DFT results

We ran transition-state theory on rev-vdW-DF2//r2SCAN+rVV10 on the reaction [C6H17N2Si]* + RuCp2 → C5H5* + [C6H17N2Si]Ru(C5H5)* (RuCp2 = bis(cyclopentadienyl)ruthenium) at a full inhibitor layer of bis(dimethylamino)dimethylsilane (bound by SiMe2(NMe2)2 → SiC6H17N2* + ½ H2; 1.9 per nm²) on clean Ru(0001) (1.57 nm² surface unit cell, gas-phase pressure of 10 Pa) (remark: not checked against measurements; an unconfirmed saddle; with estimated vibrations) and found that its log10(k/s⁻¹) from the adsorbed state at 250 °C is -9.8.

We ran r2SCAN-D4//ωB97X-D3(BJ) on gaseous TaH⁺ (quartet, cation of: tantalum monohydride) (remark: the doublet is spin-contaminated, so the true gap may differ much) and found that its Eel(doublet) − Eel(quartet) is 0.37 eV.